Within DFT-r2SCAN, stannite Cu2HgSnSe4 (I-42m) (face: (0 0 1)) is found to have a relative area of the {001} form in the equilibrium morphology of 25.9 %. URuSb2 (P4/nmm) was studied in r²SCAN+rVV10, where its relative area of the {001} form in the equilibrium morphology equals 6.7 %. Within r²SCAN+rVV10, K4ZrS4 (P42/nmc) is found to have a relative area of the {001} form in the equilibrium morphology of 1.3 %. SrPt3Cu2 (P6/mmm) (face: (0 0 1)) was studied in DFT-PBEsol, where its relative area of the {001} form in the equilibrium morphology equals 5 %. Within r²SCAN+rVV10, tetragonal KAg₂SbS₄ (I-42m, tetragonal) is found to have a relative area of the {001} form in the equilibrium morphology of 14.6 %. Within r²SCAN+rVV10, tetragonal Cs₂HgPtBr₆ (I4/mmm, tetragonal) is found to have a relative area of the {001} form in the equilibrium morphology of 2.4 %. Within DFT-r2SCAN, tetragonal LaRh₂In₂ (P4/nmm, tetragonal) (face: (0 0 1)) is found to have a relative area of the {001} form in the equilibrium morphology of 3.1 %. PbSi3 (P-4m2) was studied in r²SCAN+rVV10 (remark: with most of the surface rearranged), where its relative area of the {001} form in the equilibrium morphology equals 3.6 %. tetragonal Lu₄BiP₃ (I4/mmm, tetragonal) was studied in r²SCAN+rVV10, where its relative area of the {001} form in the equilibrium morphology equals 30.6 %. Within r²SCAN+rVV10, tetragonal Ga₂GeTe (I-42d, tetragonal) is found to have a relative area of the {001} form in the equilibrium morphology of 0.0 %. Within DFT-r2SCAN, β-lead dioxide (P4₂/mnm, tetragonal) is found to have a relative area of the {001} form in the equilibrium morphology of 0.0 %. tetragonal GdCuSb₂ (P4/nmm, tetragonal) was studied in r²SCAN+rVV10, where its relative area of the {001} form in the equilibrium morphology equals 6.2 %.